When Na2TiCl6 (space group R-3) is calculated with r2SCAN+rVV10 shifted to the HSE06 gap, the refractive index extrapolated to infinite wavelength is 1.89, the ε_inf is 3.58, the refractive index at 589 nm is 1.98, the long-wavelength birefringence is 0.003, the Δn(589 nm) is 0.015 and the Abbe no. is 12.
We ran r²SCAN on BaNiZn2 (space group Cmcm) and found that its absorption cross section per unit volume of a small sphere in water from 400 to 700 nm is 24 μm²/μm³ and its absorption cross section per unit volume of a small sphere in water from 700 to 1350 nm is 6.2 μm²/μm³.